[LAK on r2SCAN geometries] amorphous InGaZnO4 of low density (5.24 g/cm³), Ga atom (with a share of the trapped electrons; neighbours O at 1.84, 1.88 and 1.89 Å; nearest metal Zn at 2.56 Å; 1.67 Å from the defect) at an O vacancy holding one H (charge -1; as H on metal; the missing O was bonded to 1 Ga and 2 Zn; nearest metals Zn at 1.3 Å, Zn at 1.6 Å, Ga at 1.7 Å, In at 3.1 Å and Zn at 3.5 Å) (remark: such values missed their lab check; a learned potential made the glass; metals trap two of the electrons, and in HSE06 such forms are almost never as stable as charge +1): gallium-71 quadrupolar coupling C_Q = -8.6 MHz, EFG asymmetry parameter η = 0.50
[LAK on r2SCAN geometries] amorphous In-Ga-Zn-O (In:Ga:Zn = 1:3:2), Ga atom (bonded to 4 O; 3.83 Å from the defect) at an O vacancy (charge 0; the missing O was bonded to 2 In, 1 Ga and 1 Zn; nearest metals In at 1.4 Å, Ga at 1.6 Å, In at 2.5 Å, Zn at 2.6 Å and Ga at 3.7 Å) (remark: such values missed their lab check; a learned potential made the glass): gallium-71 quadrupolar coupling C_Q = 17.8 MHz
[HSE06 on r2SCAN geometries] Ga2O3 (amorphous), Ga atom (bonded to 5 O; to 4 O without the defect; 3.36 Å from the defect) at an O vacancy (charge +2; the missing O was bonded to 3 Ga; nearest metals Ga at 2.0 Å, Ga at 2.1 Å, Ga at 2.7 Å, Ga at 3.0 Å and Ga at 3.0 Å) (remark: such values missed their lab check; a learned potential made the glass): gallium-71 quadrupolar coupling C_Q = 10.0 MHz